CuS (F$\bar{4}$3m, #216), wavelength: 1240, thickness: 200 by r²SCAN -> difference in reflectivity between polarization directions at a wavelength of 1240 nm 0 points